| crystal | symmetry | system | functional | result |
|---|---|---|---|---|
| monoclinic SrLaYHfO6 | P2_1, monoclinic | (010) facet | r2SCAN | surface energy 1.30 J/m² |
| InAlNbTe5 | P21/c | - | r2SCAN+rVV10 | density 5.62 g/cm³; energy above competing phases 26 meV/atom; cohesive energy 3.68 eV/atom; states at Fermi level 0.06 per eV per atom |
| Mo3Ge2 | Pnma | - | r2SCAN | density 9.11 g/cm³; energy above competing phases 170 meV/atom; cohesive energy 4.91 eV/atom; states at Fermi level 0.75 per eV per atom |
| rhombohedral Al2RuVO6 | R3, rhombohedral | - | r2SCAN+U | magnetic moment 0.00 μB per atom |
| cubic LaCoO3 | Pm-3m | - | r2SCAN | mass that the first step takes up as O2 2.2 % |
| monoclinic LaFeC2 | Cc, monoclinic | - | r2SCAN | formation energy -0.20 eV per atom |
| La5HgAs2O | I4/mcm | - | r2SCAN | volume 27.9 Å³ per atom |
| monoclinic In2NbO5 | P2_1/c, monoclinic | - | r2SCAN | formation energy -2.22 eV per atom |